First-principles data

Crystal; Space group; Case; Functional; Remark; Result
beta-Ga2O3; C2/m; Fe on Ga's site next to Li on Ga's site, charge -1, spin 2, on the Ga site with 4 O at a mean 1.84 Å and the Ga site with 6 O at a mean 2.00 Å, about C1 symmetry, nucleus: Li with 4 O at 1.83 to 2.09 Å, part of the defect, 3.4 Å from the atom with the most spin; PBEsol on HSE06 geometries; -; "isotropic HFCC of ⁷Li 0.39 MHz; lithium-7 axial hyperfine parameter (A∥ − a_iso)/2 0.90 MHz; ⁷Li quadrupole coupling constant (QCC) -0.14 MHz; atomic spin population (Voronoi partitioning) 0.006 electrons"
single ruthenium adatom supported on monolayer HfSe₂ in the 1T phase; -; -; transition-state theory on PBEsol; "the same calculation in r2SCAN+rVV10 missed its lab check on barriers; assumes that the spin changes freely along the path; the prefactor is assumed, and may be tenfold off"; "rate constant k_hop(25 °C) per path, easiest direction 320 s⁻¹; rate constant k_hop(100 °C) per path, easiest direction 46000 s⁻¹; rate constant k_hop(250 °C) per path, easiest direction 1.5e+07 s⁻¹; rate constant k_hop(400 °C) per path, easiest direction 3.9e+08 s⁻¹"
adsorbate-free Al (111) facet; -; Cl atom (bonded to Al of the surface) of reacted SiHCl3 (split into Cl2HSi (on Al) and Cl (on Al)), coverage 0.91 per nm²; PBEsol ΔSCF on r2SCAN+rVV10 geometries; "its lab check passed, but had no case like this; other products may be lower"; Cl 2p3/2 BE (vs. EF, one-point calibration to experiment) 198.25 eV
gaseous SeO2Cl2; -; name: dichlorodioxoselenium; binary-encounter-Bethe (BEB) theory on Hartree-Fock orbitals with an ωB97M-V threshold; not checked against measurements; "total electron-impact ionization cross section Q_ion(15 eV) 0.389 Å²; total electron-impact ionization cross section Q_ion(20 eV) 2.46 Å²"
bare AlN(10-10); -; "Ga atom (in C4H10Ga; bonded to 2 C, and to 2 N and Al of the surface) of reacted GaEt3 (split into C4H10Ga (on Al and N) and C2H5 (on Al)), coverage 1.08 per nm²"; PBEsol ΔSCF on r2SCAN+rVV10 geometries; "not checked against measurements; other products may be lower"; Ga 2p3/2 core-level binding-energy shift relative to Ga bonded to 3 C in gaseous GaEt3 -0.68 eV
monolayer WS₂ capped with amorphous HfO₂; -; "W atom (bonded to 5 S at 2.37 to 2.42 Å; 2.4 Å from the defect's centre; 3.0 Å into the monolayer WS2 from the other interface) at an S vacancy (charge -1; spin moment 1 μB; 1.5 Å into the monolayer WS2 from the interface) in a stack"; HSE06 ΔSCF on HSE06+D3(BJ) geometries; "atoms' shifts narrowly missed their lab check; one small model of the interface; the mean of any spin-split line"; W 4f CLS referenced to the mean line inside the monolayer WS₂ without the defect -0.89 eV
c-boron nitride; -; C incorporated on the B sublattice next to a N monovacancy, charge +1, spin 1/2, about C3v symmetry, nucleus: B with 4 N at 1.55 to 1.58 Å, 2.46 Å from the atom with the most spin, mean of 3 alike; DD-PBE0 on HSE06 geometries; -; "¹¹B Fermi contact term A_iso 17.2 MHz; ¹¹B anisotropic hyperfine constant b (A∥ = a + 2b) 2.34 MHz; nuclear quadrupole coupling constant of ¹¹B 0.42 MHz; atomic spin population (Voronoi partitioning) 0.019 electrons"
BPSG (Si₂₈B₆P₄O₇₅ model, Si:B:P = 14:3:2); -; reaction Si-O + HCl → Si-Cl + H-O of one molecule with one Si-O bond, at one 1.6 Å bond picked for a low product, with the attacked Si bonded to 4 O, and the leaving O to 1 B and 1 Si at an angle of 140° to the bond, at the transition state; r2SCAN+rVV10; the glass is a bond-switching model; "Bader charge on Si at the site of attack 3.20 e; leaving O Bader charge -1.51 e; Bader charge on the Cl atom of the molecule -0.70 e; Bader charge on the transferred H atom 0.65 e"